First-principles data

crystal & functional & remark & d(Si_ads–Ta_surf), shortest [Å] & d(Br_ads–Ta_surf), shortest [Å] & r(Cl–Si) within the adsorbate [Å] & largest Si-Br bond length inside the adsorbate [Å] \\
\hline
SiBr$_{2}$Cl adsorbed on the (10$\bar{1}$2) facet of TaSi$_{2}$ with Si as the terminating layer & rev-vdW-DF2 & some starts fell apart, so it may be short-lived & 2.58 & 2.97 & 2.10 & 2.44 \\